Calculated properties

Task: estimate the DFT-r2SCAN result for a defect pair of the nitrogen interstitial and the hydrogen interstitial in baddeleyite-type HfO2 (charge state +2) (remark: such values missed their lab check).
Answer: O 1s initial-state CLS (binding-energy scale, perfect-crystal reference) of one atom at a distance of 1.6 Å from the defect centre 3.12 eV, O 1s initial-state CLS (binding-energy scale, perfect-crystal reference) of one atom at a distance of 1.7 Å from the defect centre 3.09 eV, initial-state O 1s core-level binding-energy shift relative to the perfect crystal (single atom 2.2 Å from the defect center, lower value of the 2 inequivalent sites at that distance) 0.32 eV, O 1s BE shift vs. defect-free bulk in the initial-state approximation (single atom 2.2 Å from the defect centre, higher-valued of 2 environments at this distance) 0.46 eV, O 1s initial-state CLS (binding-energy scale, perfect-crystal reference) of one atom at a distance of 2.5 Å from the defect centre 0.52 eV and initial-state O 1s core-level binding-energy shift relative to the perfect crystal (single atom 2.9 Å from the defect center, lower value of the 2 inequivalent sites at that distance) 0.26 eV

Q: What does DFT-r2SCAN give for a defect pair of oxygen-site sulfur and silicon-site carbon in α-quartz SiO2 (P3_221, #154) (charge state 0) (remark: such values missed their lab check)?
A: The O 1s binding-energy shift from the defect-free crystal in the initial-state approximation (average of 2 atoms 1.9 Å from the defect center) is 0.62 eV, the O 1s initial-state CLS (binding-energy scale, perfect-crystal reference) of one atom at a distance of 2.0 Å from the defect centre is 0.69 eV, the O 1s initial-state CLS (binding-energy scale, perfect-crystal reference) of one atom at a distance of 3.2 Å from the defect centre is 0.04 eV, the initial-state O 1s core-level binding-energy shift relative to the perfect crystal (single atom 3.3 Å from the defect center, lower value of the 2 inequivalent sites at that distance) is 0.06 eV, the O 1s BE shift vs. defect-free bulk in the initial-state approximation (single atom 3.3 Å from the defect centre, higher-valued of 2 environments at this distance) is 0.22 eV and the O 1s binding-energy shift from the defect-free crystal in the initial-state approximation (average of 2 atoms 3.6 Å from the defect center) is 0.07 eV.

Q: What does DFT-r2SCAN give for Si on Al's site next to interstitial O in α-Al2O3 (R-3c) (charge -1) (remark: such values missed their lab check)?
A: The O 1s initial-state CLS (binding-energy scale, perfect-crystal reference) of one atom at a distance of 0.5 Å from the defect centre is -1.64 eV, the O 1s initial-state CLS (binding-energy scale, perfect-crystal reference) of one atom at a distance of 1.9 Å from the defect centre is -0.10 eV, the O 1s initial-state CLS (binding-energy scale, perfect-crystal reference) of one atom at a distance of 2.3 Å from the defect centre is -1.73 eV, the O 1s initial-state CLS (binding-energy scale, perfect-crystal reference) of one atom at a distance of 2.7 Å from the defect centre is -1.15 eV, the O 1s initial-state CLS (binding-energy scale, perfect-crystal reference) of one atom at a distance of 3.6 Å from the defect centre is 0.19 eV and the O 1s initial-state CLS (binding-energy scale, perfect-crystal reference) of one atom at a distance of 3.7 Å from the defect centre is 0.01 eV.

Q: What does DFT-r2SCAN give for hafnium-site gold in ordered Hf0.5Zr0.5O2 (Pc, #7) (polar orthorhombic phase, alternating Hf/Zr (001) layers, charge state +1) (remark: such values missed their lab check)?
A: The O 1s initial-state CLS (binding-energy scale, perfect-crystal reference) of one atom at a distance of 3.3 Å from the defect centre is 0.18 eV, the O 1s initial-state CLS (binding-energy scale, perfect-crystal reference) of one atom at a distance of 3.6 Å from the defect centre is 0.14 eV and the O 1s initial-state CLS (binding-energy scale, perfect-crystal reference) of one atom at a distance of 4.5 Å from the defect centre is 0.29 eV.